| Crystal | Symmetry | Method | Result |
|---|---|---|---|
| tetragonal Al2Ir2Co2FeTi | P-4m2, no. 115 | r2SCAN | η of the EFG at Co 0.45; highest-frequency Co NQR line 0.521 MHz; electric field gradient V_zz at Ir -5.15 ×10²¹ V/m²; η of the EFG at Ir 0.97 |
| orthorhombic HfPt2Ge | Cmcm, no. 63 | r2SCAN | η of the EFG at Ge 0.63 |